Computed values

formula; space group; system; theory; remark; result
monoclinic TlBSe₃; Cc; -; r2SCAN meta-GGA; signs depend on the cell's orientation; "nonlinear optical coefficient d33 58.8 pm/V; nonlinear optical coefficient d31 -26.2 pm/V; nonlinear optical coefficient d11 21.1 pm/V; nonlinear optical coefficient d12 9.45 pm/V; nonlinear optical coefficient d13 8.50 pm/V; nonlinear optical coefficient d32 -3.16 pm/V"
CuMg14AlO16; Pmmm; electrons; HSE06 + spin-orbit coupling; -; "(PF/τ)_max (300 K) 2.5 ×10¹⁰ W/(m K² s); (PF/τ)_max (600 K) 6.9 ×10¹⁰ W/(m K² s); (PF/τ)_max (900 K) 13 ×10¹⁰ W/(m K² s)"
paradamite (Zn₂(AsO₄)(OH)); -; -; r2SCAN meta-GGA; -; specific heat at constant volume at 298 K 0.544 J g⁻¹ K⁻¹
FeB-type HfSi; -; at 600 K; r2SCAN meta-GGA; "metallic, and in good metals electrons carry most of the heat; by r2SCAN, their part is 41 W/(m K) at 300 K; the lattice part leaves out scattering by electrons, so may be too high"; "κ_lat 18 W/m·K; lattice thermal conductivity without isotope scattering 19 W/m·K; κph with boundary scattering for 100 nm grains 10 W/m·K; thermal diffusivity α (lattice only) 7.5 mm²/s; volumetric heat capacity at constant volume 2.37 MJ/(m³ K); heat-capacity-weighted anharmonic linewidth (% of frequency) 0.66"
rhombohedral In₂S₃; R3̄c; -; r2SCAN meta-GGA; -; "avg. on-site spring constant k of In 114 N/m; avg. on-site spring constant k of S 117 N/m"
Ag2HgSiS4; Pmn21; -; r2SCAN meta-GGA; -; "rms displacement of Ag along the a axis at 298 K 0.215 Å; root-mean-square displacement of silver atoms along b at 298 K 0.180 Å; rms vibrational amplitude of silver in the c direction at 298 K 0.171 Å; rms displacement of Hg along the a axis at 298 K 0.184 Å; root-mean-square displacement of mercury atoms along b at 298 K 0.186 Å; rms vibrational amplitude of mercury in the c direction at 298 K 0.181 Å"
HfNH; F-43m; at 600 K; r2SCAN meta-GGA; -; "heat-carrier mean free path (median) 35 nm; median speed of heat-carrying phonons 3.2 km/s; median relaxation time of heat-carrying phonons 9.8 ps"
orthorhombic Na₂NiO₂; Cmc2₁; -; r2SCAN+U; -; "vibrational free energy F_vib at T = 50 K 58 meV/atom; vibrational free energy F_vib at T = 100 K 57 meV/atom; vibrational free energy F_vib at T = 200 K 47 meV/atom; vibrational free energy F_vib at T = 298 K 30 meV/atom; vibrational free energy F_vib at T = 600 K -62 meV/atom; vibrational free energy F_vib at T = 1000 K -240 meV/atom"
rhombohedral MgIn₂Se₂S₂; R3̄m; hole-type charge carriers; r2SCAN + spin-orbit coupling; -; "Seebeck coefficient at 900 K and a carrier concentration of 1e+18 cm⁻³ 809 μV/K; Seebeck coefficient at 900 K and a carrier concentration of 1e+19 cm⁻³ 611 μV/K; Seebeck coefficient at 900 K and a carrier concentration of 1e+20 cm⁻³ 412 μV/K; Seebeck coefficient at 900 K and a carrier concentration of 1e+21 cm⁻³ 213 μV/K"
Sr2BiSbO6; C2/m; holes; HSE06 + spin-orbit coupling; -; "(PF/τ)_max (300 K) 15 ×10¹⁰ W/(m K² s); (PF/τ)_max (600 K) 33 ×10¹⁰ W/(m K² s); (PF/τ)_max (900 K) 47 ×10¹⁰ W/(m K² s)"
orthorhombic MgMn₂O₄; Imma; -; r2SCAN+U; -; "rms displacement of O along the a axis at 298 K 0.070 Å; root-mean-square displacement of oxygen atoms along b at 298 K 0.074 Å; rms vibrational amplitude of oxygen in the c direction at 298 K 0.071 Å"
stannite Cu2ZnGeS4; I-42m; -; r2SCAN meta-GGA; -; "valence band edge slope dE_v/dT at 300 K with fixed lattice parameters -0.02 meV/K; zero-point renormalization of the valence band maximum at fixed lattice parameters 15 meV; VBM renormalization at 300 K without thermal expansion 5 meV"